Computed values

RPBE run on Sn substituting for Ni at the (110) twin boundary in MnP-type NiSi, 1.47 solute atoms per nm² (remark: not checked against measurements) finished: segregation energy relative to the equivalent site in bulk NiSi (negative if bound), most stable site = -0.75 eV
r²SCAN with spin–orbit coupling + Boltzmann transport with a constant relaxation time run on fluorite-type PtSn2 (Fm-3m), r2SCAN structure (remark: the same calculation in r2SCAN missed its lab check on Hall coefficients for a constant mean free path; the mean Hall coefficient's sign depends on the scattering that is assumed) finished: ordinary Hall effect (OHE) coefficient at 295 K (weak field, negative for electrons) = 1.04 ×10⁻¹⁰ m³/C
PBE0-D3(BJ)//ωB97X-D3(BJ) run on gas-phase dissociation GeMe3Br → GeMe3 + Br (remark: not checked against measurements) finished: BDE at 0 K = 3.87 eV
ωB97X-D3(BJ) run on reaction RuCl2(CO)3(g) + SiH4(g) → Ru(SiH3)Cl(CO)3(g) + HCl(g) finished: length of the newly formed Ru–Si bond in the first product = 2.33 Å, Mayer bond order between the newly bonded Ru and Si atoms in the first product = 1.00, Hirshfeld partial charge on the Ru atom of the first product = 0.23 e, new H–Cl bond length in the second product = 1.28 Å, H-Cl Mayer BO (bond formed, product 2) = 0.99
HSE06 ΔSCF run on amorphous Al2O3 on amorphous In3GaZn2O8, O atom (bonded to 3 Al at 1.77 to 2.09 Å; 0.4 Å into the amorphous Al2O3 from the interface) in a stack (remark: atoms' shifts narrowly missed their lab check; one small model of the interface; includes this model's interface dipole) finished: O 1s core-electron binding energy shift (ΔCEBE), with the a-In3GaZn2O8 interior average set to zero = 0.90 eV
CCSD(T)//ωB97X-D3(BJ) run on gaseous OsS3, name: osmium trisulfide (remark: not checked against measurements) finished: vertical ionization energy = 9.63 eV, adiabatic ionization potential = 9.36 eV, EA (vertical) = 2.34 eV, adiabatic electron affinity = 2.56 eV, anion vertical detachment energy = 2.54 eV
r²SCAN+rVV10 run on wurtzite CdS (P63mc), interstitial Cr finished: nearest-neighbor Cr-S distance (charge state +3) = 2.51 Å, nearest-neighbor Cr-S distance (charge state +2) = 2.54 Å
rev-vdW-DF2 run on Al(CH3CH(CH3)O)(N(CH3)2) adsorbed on Al-terminated γ-TiAl(110) finished: minimum adsorbate–surface Al–Ti distance = 2.57 Å, shortest adsorbate-surface Al-Al bond length = 2.73 Å, minimum adsorbate–surface O–Al distance = 2.00 Å, minimum adsorbate–surface N–Al distance = 2.15 Å, C–C bond length in the adsorbate = 1.52 Å, d(Al–O) in the adsorbate = 1.84 Å